## V_O–S complex near the a-SiO₂/a-InGaZnO₄ interface, d_int = 6.4 Å (in a-InGaZnO₄, from interface #1)
DFT (r2SCAN) results
remark: one site in one model; one charge is only metastable; the glass itself may hold the carrier; includes a wider rearrangement of the stack; an unsure charge correction; the same calculation in HSE06 missed its lab check
E(+4/+3) − E_V, with E_V of amorphous InGaZnO₄: 2.02 eV